{"formula": "saddle point for the gas-phase MoH3Cl2 + SiH4 → MoH4Cl + SiH3Cl ligand-exchange reaction", "case": "on the doublet potential energy surface", "xc": "ωB97X-D3(BJ)", "magnitude of the imaginary frequency [cm-1]": 130, "Mo-Si distance (additional bond between the two reactants) [Å]": 3.10, "Mo-Si Mayer bond order (additional bond between the two reactants)": 0.22, "total Hirshfeld charge on the first reactant's atoms [e]": -0.01, "net spin population on the first reactant's atoms": 0.98}
{"formula": "the transition state of the gas-phase protolysis Ti(CH3O)2Cl2 + CH3OH → Ti(CH3O)3Cl + HCl", "case": "singlet path", "xc": "ωB97X-D3(BJ)", "magnitude of the imaginary frequency [cm-1]": 547, "total Hirshfeld charge on the first reactant's atoms [e]": -0.08}